Simulation summary

formula, space group, method, calculated electronic band gap [eV]
C13H9BrN2O2Se, "P21/c, monoclinic", HISS+SOC, 2.6
SnSi5, "Fmm2, orthorhombic", GW (G₀W₀@r2SCAN), 0.5